DFT results

RPBE run on ScNi3Zn9(021) surface (space group C2/m), slab: large finished: adsorption energy of Cl by RPBE = -1.62 eV
RPBE run on CaIrO3 (space group Cmcm), (010) surface finished: adsorption energy of Cl by RPBE = -2.31 eV
RPBE run on LiMgIn (space group P63/mmc) (remark: −2.03 eV on another face) finished: adsorption energy of Cl by RPBE = -1.79 eV
RPBE run on ZrNi3Si2(100) surface (space group C2/m) finished: adsorption energy of Cl by RPBE = -1.81 eV, adsorption energy of OH by RPBE = -1.16 eV, adsorption energy of Cl less that of OH by RPBE = -0.653 eV
RPBE run on NdCoSi2 (space group Cmcm) (remark: −2.33 eV and −2.04 eV on other faces) finished: adsorption energy of Cl by RPBE = -1.52 eV
RPBE run on Ba2O(001) surface (space group P4/nmm) finished: adsorption energy of Cl by RPBE = -2.46 eV
RPBE run on La6TaO12(21-31) surface (space group R-3) finished: adsorption energy of Cl by RPBE = -0.31 eV
RPBE run on rock-salt hafnium(III) nitride(100) surface, slab: large finished: adsorption energy of Cl by RPBE = -2.32 eV